First-principles data

With a fit to the RPA's screening (on r2SCAN's bands), we obtain for Ga2 Ge1 Mg1 N4 (I4̄2m) a screening parameter of 1.40 Å⁻¹.
With r2SCAN (on a learned potential's structures, which DFT didn't relax again where its forces were small, with any size correction from that potential's own relaxations), we obtain for Nb2 O6 Pb1 (C2/c) (ion: Cu, by: interstitial, directions: 1) (remark: here with no correction for the supercell's size) a copper interstitial migration energy along the most favorable pathway of 0.844 eV.
With r²SCAN, we obtain for the (103) surface of Sc3PS2 (Immm) a r2SCAN-calculated energy of nondissociative adsorption of NH₃ of -0.88 eV.
With r2SCAN+rVV10, we obtain for a (0001) slab of Ge1 In2 Te1 (R3̄m) a surface energy of 0.12 J/m^2.